With DFT (PBE), we obtain for Sr2NI in R-3m a lowest Γ-point phonon frequency excluding acoustic modes (imaginary reported as negative) of 60.53 cm-1.
Calculations on CaMnCo10 in P6/mmm with PET-OMat-S (machine-learned potential) yield a lowest Γ-point phonon frequency excluding acoustic modes (imaginary reported as negative) of 48.11 cm-1.
With PET-OMat-S (machine-learned potential), we obtain for In3BP4 in P-43m a lowest Γ-point phonon frequency excluding acoustic modes (imaginary reported as negative) of 72.67 cm-1.
With MACE-MPA-0 (machine-learned potential), we obtain for Al4Te2SeS in Pm a lowest Γ-point phonon frequency excluding acoustic modes (imaginary reported as negative) of 33.14 cm-1.